Calculated properties

compound  symmetry  system  method  remark  result
PdTe2  P-3m1  +0.8% biaxial strain in the (0001) plane  SevenNet-0 (machine-learned potential)  without LO-TO splitting  highest Γ-point phonon frequency 119 cm^-1
NbRuAl2  I-4m2  -  r2SCAN meta-GGA  -  mean atomic volume 15.1 Å³/atom